La3ZrSb5 (P63/mcm, No. 193), neutral vacancy on the antimony sublattice (8-fold site), supercell size: 36 atoms by vdW-DF2 -> density of states N(E) averaged over approximately E_F ± 0.4 eV 0.385 states/eV per atom
SnGe2Si4 (P1), Sb substituting for Ge (site 3 of 4), 1 in 8 by HSE06 -> density of states N(E) averaged over approximately E_F ± 0.4 eV 0.181 states/eV per atom
Mo2V2S5Te3 (P3m1) by rVV10 -> density of states N(E) averaged over approximately E_F ± 0.4 eV 0.436 states/eV per atom, spin polarization near the Fermi level -19.93 %, maximum atom-resolved spin moment 0.724 μ_B
CaAu3Al7 (R-3c, No. 167) by PBEsol -> density of states N(E) averaged over approximately E_F ± 0.4 eV 0.340 states/eV per atom
Sc4SnBiN2 (P-6m2, No. 187), neutral antisite tin on the scandium sublattice (site 1 of 2), supercell size: 32 atoms by HSEsol -> density of states N(E) averaged over approximately E_F ± 0.4 eV 0.359 states/eV per atom
CuAl2O4 (I41/amd, No. 141), phosphorus on the aluminum site, 1 out of 8 by PBEsol -> density of states N(E) averaged over approximately E_F ± 0.4 eV 0.423 states/eV per atom, spin polarization near the Fermi level -62.41 %, net spin magnetic moment per cell 2 μ_B, maximum atom-resolved spin moment 0.401 μ_B
Ir2CoNi (I4/mmm) by HISS -> density of states N(E) averaged over approximately E_F ± 0.4 eV 0.371 states/eV per atom, spin polarization near the Fermi level -31.38 %, maximum atom-resolved spin moment 2.352 μ_B
LaPo (Fm-3m, No. 225) by TM -> density of states N(E) averaged over approximately E_F ± 0.4 eV 0.689 states/eV per atom
Ti4Mo2Si5 (C2/c, No. 15), gallium on the silicon site (next to 4 Mo, 2 Si and 4 Ti), 1 out of 20 by r2SCAN+SOC -> density of states N(E) averaged over approximately E_F ± 0.4 eV 0.458 states/eV per atom
HfTiPt2Se8 (P2/m, No. 10), neutral vacancy on the selenium sublattice (site 2 of 4), supercell size: 24 atoms by rev-vdW-DF2 -> density of states N(E) averaged over approximately E_F ± 0.4 eV 0.352 states/eV per atom
YNiSi (I41md, No. 109) by r²SCAN -> density of states N(E) averaged over approximately E_F ± 0.4 eV 0.663 states/eV per atom
TiTa4 (R-3m, No. 166), niobium on the titanium site, 1 out of 7 by HSE06 -> density of states N(E) averaged over approximately E_F ± 0.4 eV 1.138 states/eV per atom